DFT results

rev-vdW-DF2 on r²SCAN+rVV10 geometries predicts that an Rh adatom on substrate-free graphene with a 5/7-ring tilt grain boundary of misorientation 21.8° (remark: not checked against measurements) has a barrier to pass through the sheet from where it lands of 5.01 eV.

HSE06 + transition-state theory with a kT/h prefactor gives a regular Ge-Ge bond near the interface of GeO2 on Ge(001) (1.1 Å into the Ge from interface 1, total charge +1, reaction: Ge-H-Ge → Ge-Ge + H on a nearby anion) (remark: one path at one site in one model; more than one step, with one saddle converged; not checked against measurements) a log10 of the zero-point-corrected forward rate per second (at 125 °C) of 0.4 and a log10 of the zero-point-corrected forward rate per second (at 400 °C) of 5.7.

transition-state theory on rev-vdW-DF2 with r²SCAN+rVV10's prefactor predicts that a single Cu adatom on clean α-Al2O3(0001) (remark: the same calculation in r2SCAN+rVV10 missed its lab check on barriers) has a rate per path of hopping in the easiest direction (25 °C) of 7.1e+08 s⁻¹, a rate per path of hopping in the easiest direction (100 °C) of 3.4e+09 s⁻¹, a rate per path of hopping in the easiest direction (250 °C) of 2.1e+10 s⁻¹ and a rate per path of hopping in the easiest direction (400 °C) of 5.6e+10 s⁻¹.

rev-vdW-DF2 predicts that CO2 on F/Rh(111) at an F precoverage of 11.9 atoms/nm² (surface cell area 1.01 nm²) has a shortest bond from adsorbate O to surface Rh of 2.18 Å and a longest O-C bond length within the adsorbate of 1.19 Å.

HSE06 on r²SCAN geometries predicts that an In atom (neighbours O at 2.05, 2.15, 2.17, 2.17 and 2.25 Å; nearest metal Ga at 3.09 Å; 4.56 Å from the defect) at an O vacancy (charge +1; the missing O was bonded to 2 In and 1 Ga; nearest metals Ga at 2.0 Å, In at 2.3 Å, In at 2.7 Å, Zn at 3.6 Å and Ga at 3.8 Å) in amorphous oxide with a metal composition of In:Ga:Zn = 10:1:1 (remark: a learned potential made the glass; this form is never the stable one in HSE06) has a net s spin on the atom (in its PAW sphere) of 0.006 electrons, a net p spin on the atom (in its PAW sphere) of 0.002 electrons and a net d spin on the atom (in its PAW sphere) of 0.000 electrons.

r²SCAN gives antipolar o-ZrO2 (Pbca) with 3.12% Ca cation substitution compensated by 1.56% vacancies on the O sublattice (in-plane cell vectors of the polar phase's (001) plane scaled by -1% biaxial strain, own orientation of lowest energy, one special quasi-random Zr31CaO63 cell) (remark: not checked against measurements) a shortest edge of the pseudocubic cell of 5.025 Å, a middle edge of the pseudocubic cell of 5.142 Å and a longest edge of the pseudocubic cell of 5.235 Å.

scalar-relativistic PBE0 predicts that an isolated pair of neutral Sr and Ag atoms (lowest electronic state found, head-on collision, by centre-of-mass energy) (remark: not checked against measurements) has a distance of closest approach (at 1000 eV) of 0.677 Å and a distance of closest approach (at 3000 eV) of 0.4775 Å.

LDA gives Pca2_1 ZrO2:La with 6.25% La on the cation sublattice and 1.56% compensating plus 3.12% uncompensated V_O on the O sublattice (unstressed, disorder represented by a single Zr30La2O61 quasirandom cell) (remark: not checked against measurements) a lattice constant a of 5.224 Å, a lattice constant b of 5.042 Å and a lattice constant c of 5.063 Å.

r²SCAN+rVV10 gives α-quartz SiO2(0001) with 9.7 geminal silanols per nm², after adsorbing 5.6 HCl per nm² (1.44 nm² cell) a number of broken back bonds in the cell of 0.0.

r²SCAN on r²SCAN+rVV10 geometries predicts that paired Si_Al and C_N substituents at the 180° DW on (21-30) in wz-AlN (kinked IDB*, kink spacing 2½ cells, migrating by kink motion, charge state 0, defect at fractional coordinates (0.333, 0.667, 0) and (-0.333, 0.333, 0) of the nonpolar parent cell, one defect per 82 Å² of wall) (remark: not checked against measurements) has a highest overall climb for the wall to pass the defect (easier direction) of 1.447 eV, a highest overall climb for the wall to pass the defect (harder direction) of 1.516 eV and a barrier for the same area of wall without the defect of 1.027 eV.

r²SCAN predicts that an O atom (bonded to 2 In and 1 Zn; 3.05 Å from the defect) at an O vacancy (charge 0; the missing O was bonded to 2 In and 1 Ga; nearest metals Ga at 1.5 Å, In at 1.8 Å, In at 2.4 Å, Zn at 3.2 Å and Zn at 3.2 Å) in a-InGaZnO4 cooled at a rate of 3 × 10¹² K/s (remark: not checked against measurements; a learned potential made the glass; with the core hole its sign may differ) has an initial-state O 1s binding-energy shift (relative to its element's mean in the defect-free film) of -0.12 eV and an initial-state O 1s binding-energy shift (relative to the same atom without the defect) of 0.29 eV.

transition-state theory on optB88-vdW//r²SCAN+rVV10 predicts that the reaction O-H* + Hf(MeCp)2Me(OMe) → O-Hf(MeCp)2Me* + MeOH (Hf(MeCp)2Me(OMe) = methoxo(methyl)bis(methylcyclopentadienyl)hafnium) on Cu2O(100) with bridging OH at an areal density of 5.6/nm², standing in for copper's native oxide (10 Pa gas pressure, 1.43 nm² cell) (remark: r2SCAN+rVV10 missed its lab check on sticking probabilities) has a log10 of the net rate per site in s⁻¹, ignoring competing reactions (150 °C) of 2.1, a log10 of the net rate per site in s⁻¹, ignoring competing reactions (250 °C) of 0.8, a log10 of the net rate per site in s⁻¹, ignoring competing reactions (350 °C) of 0.0 and a log10 of the net rate per site in s⁻¹, ignoring competing reactions (450 °C) of -0.6.

LDA predicts that Pca2₁ ZrO2 with 3.12% Al on cation sites and 1.56% F on anion sites (zero external stress, single Zr31AlO63F SQS cell, concerted ferroelectric switching by O migration across the cation layers via Pbcm) (remark: the same calculation in r2SCAN+rVV10 missed its lab check; real films switch at far lower fields) has an intrinsic coercive field from the path's steepest slope (forward) of 12.5 MV/cm and an intrinsic coercive field from the path's steepest slope (backward) of 12.5 MV/cm.

transition-state theory on rev-vdW-DF2//r²SCAN+rVV10 gives H2 adsorbed on native oxide of tungsten, modeled as amorphous WO3 with 4.1 OH per nm² (10 Pa gas pressure, 1.46 nm² cell) (remark: not checked against measurements; one patch of a glass that a learned potential made) a log10 of the equilibrium fractional coverage by the intact molecule, ignoring reactions (250 °C) of -8.1.

PBE0-D3(BJ)//ωB97X-D3(BJ) predicts that the gas-phase EI fragmentation ZnCl(NSi2H6) + e⁻ → [NSi2H6]⁺ (rearrangement ion) + ZnCl + 2e⁻ (remark: not checked against measurements) has a thermochemical threshold energy at 0 K of 9.57 eV.

r²SCAN with spin–orbit coupling predicts that HfCuSi2 (space group P4/nmm) (geometry optimized at the r²SCAN level) has a product ρλ of resistivity and mean free path (constant mean free path, along a) of 13.1 ×10⁻¹⁶ Ω m², a product ρλ of resistivity and mean free path (constant mean free path, along c) of 20.6 ×10⁻¹⁶ Ω m² and a product ρλ of resistivity and mean free path (constant mean free path, from the conductivity's mean over directions) of 14.9 ×10⁻¹⁶ Ω m².